compound; functional; remark; magnetization M [Bohr magnetons per atom]
A15 Nb3Ge; DFT (r2SCAN); the magnetic order is undecided; 0.1